Calculated properties

an isolated slab with 6 metal-atom layers built from bulk ferroelectric Pca21 HfO2 in the (001) orientation (polar axis c, 1×2 cell, with 2 × (OH⁻ added on the positive face and H⁺ added on the negative face), doped with 1 N for O and 1 F for O per 52 Å² cell, dopants in the outermost cation layer at the polarization's positive face) was studied in r²SCAN+rVV10 (remark: not checked against measurements; includes a lasting rearrangement of the host), where its solution energy (taking up HF and NH3 and giving off H2O) equals 0.695 eV per N.
Within one-shot HSE06 on r²SCAN+rVV10 orbitals and geometries, an isolated slab with 6 metal-atom layers built from bulk ferroelectric Pca21 ZrO2 in the (100) orientation (polar axis c, 1×2 cell, bare, doped with 2 N for O and 1 O vacancy per 51 Å² cell, dopants in the second cation layer) (remark: not checked against measurements; the doped film is only metastable) is found to have a solution energy (taking up NH3 and giving off H2O) of 2.757 eV per N.
Within LDA on r²SCAN+rVV10 geometries, an isolated slab with 6 metal-atom layers built from bulk ferroelectric Pca21 Hf0.5Zr0.5O2 in the (001) orientation (polar axis c, Hf and Zr in alternate planes, 1×2 cell, with 2 × (OH⁻ added on the positive face and H⁺ added on the negative face), doped with 2 N for O and 1 O vacancy per 53 Å² cell, dopants in the outermost cation layer at the polarization's negative face) (remark: not checked against measurements; includes a lasting rearrangement of the host) is found to have a solution energy (taking up NH3 and giving off H2O) of 1.967 eV per N.